| compound | space group | case | functional | remark | total magnetic moment per atom [μB/atom] |
|---|---|---|---|---|---|
| CoIr2Mn | I-4m2 | (100) facet, 7.3 Å thick | r2SCAN meta-GGA | - | 1.40 |
| Ni2PdCo | I-4m2 | (100) facet, 8.9 Å thick | HSE06 hybrid DFT | doubtful: the cells may be in different spin or electronic states, so their differences needn't come from the stated change | 1.08 |